{"compound": "BaGa2In2O7", "space_group": "R32", "method": "SevenNet-l3i5 (machine-learned potential)", "heat of formation [eV/atom]": -1.68}
{"compound": "Bi6S2Te7", "space_group": "C2/m", "method": "rev-vdW-DF2", "heat of formation [eV/atom]": -0.25}
{"compound": "Cd3PCl3", "space_group": "Pm", "method": "PET-OMat-S (machine-learned potential)", "heat of formation [eV/atom]": -0.85}
{"compound": "Ga2Al4As5P", "space_group": "P3m1", "method": "optB88-vdW", "remark": "doubtful: it includes the strain energy of another functional's geometry", "heat of formation [eV/atom]": -0.52}
{"compound": "lead hexafluorozirconate", "space_group": "Cmme", "method": "SevenNet-0+D3(BJ) (machine-learned potential)", "heat of formation [eV/atom]": -3.20}
{"compound": "Hg3ZnS2Te2", "space_group": "P3m1", "method": "SevenNet-l3i5+D3(BJ) (machine-learned potential)", "heat of formation [eV/atom]": -0.22}
{"compound": "GdTlS2", "space_group": "R-3m", "method": "HSE06", "heat of formation [eV/atom]": -1.60}
{"compound": "Sr2YO3", "space_group": "P-3m1", "system": "P-3m1 order with 17% unlike pairs", "method": "WC", "remark": "doubtful: it includes the strain energy of another functional's geometry", "heat of formation [eV/atom]": -2.86}
{"compound": "HfTi2Zn2Al2", "space_group": "C2/m", "method": "r2SCAN+SOC", "remark": "doubtful: it includes the strain energy of another functional's geometry", "heat of formation [eV/atom]": -0.35}
{"compound": "GeCl2F", "space_group": "I4/mmm", "method": "HSE06", "heat of formation [eV/atom]": -1.18}
{"compound": "CuFeNi4", "space_group": "Pmmm", "method": "MACE-MPA-0 (machine-learned potential)", "heat of formation [eV/atom]": -0.01}
{"compound": "Zr3PtS6Se2", "space_group": "C2/m", "method": "LDA", "remark": "doubtful: it includes the strain energy of another functional's geometry", "heat of formation [eV/atom]": -1.33}
{"compound": "InGa5B2Sb8", "space_group": "R3m", "method": "PET-OMat-S (machine-learned potential)", "heat of formation [eV/atom]": 0.13}
{"compound": "La4Ni3PdO10", "space_group": "P-1", "method": "HSE06", "heat of formation [eV/atom]": -2.47}
{"compound": "Zn3Hg5Se4Te4", "space_group": "Cm", "system": "P1 order with 50% unlike pairs", "method": "PET-MAD-S 1.6 (machine-learned potential)", "heat of formation [eV/atom]": -0.38}
{"compound": "Ba2TiO3F2", "space_group": "P4/nmm", "method": "r2SCAN", "heat of formation [eV/atom]": -3.67}
{"compound": "B2Al2P3Sb", "space_group": "Cm", "method": "LAK", "remark": "doubtful: it includes the strain energy of another functional's geometry", "heat of formation [eV/atom]": -0.23}
{"compound": "P2S2Te", "space_group": "I4/mmm", "method": "LDA", "remark": "doubtful: it includes the strain energy of another functional's geometry", "heat of formation [eV/atom]": 0.20}
{"compound": "Sr2PdAg", "space_group": "P4/mmm", "method": "OFR2", "heat of formation [eV/atom]": -0.35}
{"compound": "Ba2Sc3GaO8", "space_group": "P3", "method": "PBEsol", "heat of formation [eV/atom]": -2.95}
{"compound": "InSn2TaO6", "space_group": "Fm-3m", "method": "r2SCAN", "heat of formation [eV/atom]": -1.88}
{"compound": "Zr3CuN", "space_group": "Cmcm", "method": "HSE06", "heat of formation [eV/atom]": -0.91}
{"compound": "Cu3AsSeS3", "space_group": "Amm2", "method": "r2SCAN", "heat of formation [eV/atom]": -0.27}
{"compound": "TaNi3", "space_group": "P6_3/mmc", "method": "HSE06", "heat of formation [eV/atom]": -0.27}